Simulation summary

GGA-PBEsol predicts that Ru substituting for Fe in TiFeO4 [I-4m2] (1 in 5) (remark: doubtful) has a ΔE_sub of 0.6 eV.
GGA-PBEsol gives Ti4RuPd (110) [P4/mmm] (8.6 Å thick) a surface energy of 2.3 J/m^2.